Simulation summary

bare TiN(100), reaction ZrCp(NMe2)3 → Zr(C5H5)(NMe2)2* + NMe2* (ZrCp(NMe2)3 = (cyclopentadienyl)tris(dimethylamido)zirconium) at a full inhibitor layer of butanethiol (bound by BuSH → C4H9S* + ½ H2; 5.6 per nm²), 1.78 nm² cell; rev-vdW-DF2//r2SCAN+rVV10 (remark: not checked against measurements; a surface atom is drawn up, over an unknown barrier; from a constrained structure, not a true saddle; its electronic state is in doubt; the inhibitors move aside, over an unknown barrier; the reference layer relaxed to a lower form); transition-state level, with the zero of energy at the separated reactants: 5.97 eV; activation barrier from the adsorbed state: 6.45 eV; change in transition-state energy on inhibition, inhibited minus uninhibited, most favourable site on each surface: 7.10 eV
clean W(110) surface, reaction MoF6 → MoF5* + F* at a full inhibitor layer of butanal (bound by butanal → C4H7O* + ½ H2; 4.0 per nm²), 1.48 nm² cell, gas at 10 Pa; transition-state theory on rev-vdW-DF2//r2SCAN+rVV10 (remark: not checked against measurements; from a constrained structure, not a true saddle; the adsorbed precursor is ionized, so this holds only at about one per cell; the product can fall back, so it assumes a further step that takes 1 s; the top may be a constrained point on the way into the layer; with estimated vibrations); log10 of the net rate per site in s⁻¹ at 250 °C, ignoring competing reactions: -2.8; log10 of the net rate per site in s⁻¹ at 400 °C, ignoring competing reactions: -5.0; log10 of the net rate per site in s⁻¹ at 550 °C, ignoring competing reactions: -6.4
Si(110), with one H on each top Si atom, reaction MoOCl4 → MoOCl3* + Cl* (opening one of the surface's Si-Si bonds), 1.25 nm² cell; HSE06-D3(BJ)//r2SCAN+rVV10 (remark: r2SCAN+rVV10 missed its lab check on barriers; a higher saddle may lie on the way; a spin crossing wasn't calculated; an approximate top, which may be no true saddle; an electron probably moves on adsorption; its electronic state is in doubt); activation barrier from the adsorbed state: 1.47 eV
clean Ru(0001) surface, dicobalt hexacarbonyl tert-butylacetylene adsorbed on a full inhibitor layer of aniline (bound by aniline → C6H6N* + ½ H2; 1.9 per nm²), less one molecule per cell,, 1.57 nm² cell, gas at 10 Pa; transition-state theory on r2SCAN+rVV10 (remark: not checked against measurements; with estimated vibrations); lg θeq for molecular adsorption at 250 °C, with no reactions considered: 0.0
amorphous SiO2 with 4.1 OH per nm², reaction O-[C3H9Si]* + Al(iBu)3 → O-Al(iBu)2* + [C3H9Si]iBu (Al(iBu)3 = triisobutylaluminium) at a full inhibitor layer of (dimethylamino)trimethylsilane (bound by SiMe3(NMe2) + H* → SiC3H9* + C2H7N; 2.8 per nm²), 1.45 nm² cell; optB88-vdW//r2SCAN+rVV10 (remark: not checked against measurements; one patch of a glass that a learned potential made; the slab has a lower form); reaction energy from the separated reactants to the adsorbed products: -0.98 eV; reaction energy from the separated reactants to the separated products: -0.68 eV
amorphous HfO2 with 6.7 OH per nm², carrying the product of O-H* + Ru(PhEt)(Et-chd) → O-Ru(PhEt)(Et-chd·H)*, H2 adsorbed, 1.19 nm² cell, gas at 10 Pa; transition-state theory on HSE06-D3(BJ)//r2SCAN+rVV10 (remark: not checked against measurements; one patch of a glass that a learned potential made; the precursor's own reaction is doubtful); lg θeq for molecular adsorption at 250 °C, with no reactions considered: -7.3
clean Cu(111) surface, reaction [C6H6N]* + Ru(acac)2(CO)2 → acac* + [C6H6N]Ru(acac)(CO)2 (Ru(acac)2(CO)2 = bis(acetylacetonato)dicarbonylruthenium) at a full inhibitor layer of aniline (bound by aniline → C6H6N* + ½ H2; 5.4 per nm²), 1.48 nm² cell, gas at 10 Pa; transition-state theory on rev-vdW-DF2//r2SCAN+rVV10 (remark: not checked against measurements; a surface atom is drawn up, over an unknown barrier; from a constrained structure, not a true saddle; the final products' energy is unknown; with estimated vibrations); log10 of the net rate per site in s⁻¹ at 150 °C, ignoring competing reactions: -32.8; log10 of the net rate per site in s⁻¹ at 250 °C, ignoring competing reactions: -27.0; log10 of the net rate per site in s⁻¹ at 350 °C, ignoring competing reactions: -22.9
β-Si3N4(0001) with 6.0 OH and 6.0 NH per nm², reaction N-H* + Ru(C6H6)(chd) → N-Ru(chd)(C6H6·H)* (Ru(C6H6)(chd) = (benzene)(1,3-cyclohexadiene)ruthenium), 1.50 nm² cell; optB88-vdW//r2SCAN+rVV10 (remark: r2SCAN+rVV10 missed its lab check on barriers; a lower path may exist; a structure isn't fully relaxed; other bonds change too; the saddle may be that of another motion; the slab has a lower form); activation barrier from the adsorbed state: 3.09 eV; transition-state level, with the zero of energy at the separated reactants: 2.23 eV